HSE gives Sn2Ge2SSe3 [I4/mmm, no. 139] (at 3 GPa) a calculated VBM–CBM gap of 0.00 eV.
GW (G₀W₀@HSE06) gives Ge3SeTe2 [P3m1, no. 156] a calculated VBM–CBM gap of 0.64 eV.
SCAN0 gives C10H6Al2F4N4 [C2/m, no. 12] (on the lattice of C10H6Ga2F4N4) a calculated VBM–CBM gap of 5.92 eV.
DSH gives C9H5N [P-1, no. 2] (at 1 GPa) (remark: doubtful: the k-mesh, or the interpolation on it, may be too coarse) a calculated VBM–CBM gap of 4.70 eV.
r²SCAN gives stannite-type Cu2HgSnTe4 (+3% biaxial strain in the (100) plane, other dimensions held) a calculated VBM–CBM gap of 0.00 eV.
HSE predicts that KCu4Bi3 [P4/mmm] has a calculated VBM–CBM gap of 0.00 eV.
v2-sregTM predicts that MgLuPd4In2 [R-3m] (+1.5% uniaxial strain along [0001], other dimensions held) has a calculated VBM–CBM gap of 0.00 eV.
HSE06+D3 gives C6H4BClF3NO2 [C2/c, no. 15] a calculated VBM–CBM gap of 5.09 eV.
HSE gives Hf2ZrGeSe8 [Cmmm] a calculated VBM–CBM gap of 0.00 eV.
r²SCAN predicts that TiAgGa [P63/mmc, no. 194] (+1.5% biaxial strain in the (0001) plane, other dimensions held) has a calculated VBM–CBM gap of 0.00 eV.
r2SCAN+D3(BJ)-ATM predicts that LuSF [R-3m, no. 166] (+1.12% shear strain between [0001] and [11-20]) has a calculated VBM–CBM gap of 2.69 eV.
GW (G₀W₀@HSE06) gives ordered Ba0.5Sr0.5Cl2 [P4/mmm, no. 123] a calculated VBM–CBM gap of 7.98 eV.